First-principles data

tetragonal Ni4BC (P4/mmm), lattice parameters set to Ag4BC values by PBEsol -> DOS within ~0.2 eV of E_F 0.559 states/eV per atom
tetragonal IrRu (I41/amd) by MS-B86bl -> DOS within ~0.2 eV of E_F 0.879 states/eV per atom, avg. Fermi velocity v_F 6.668 10⁵ m/s
monoclinic ZrTiTe4 (C2/m), -1.2% axial strain in the [100] direction by r²SCAN+D3(BJ) -> DOS within ~0.2 eV of E_F 0.321 states/eV per atom, strain energy E_s 0.491 meV per atom, tension-positive uniaxial stress -0.482 GPa
tetragonal W4Rh (I4/m), lattice parameters set to W4Ag values by LDA -> DOS within ~0.2 eV of E_F 1.058 states/eV per atom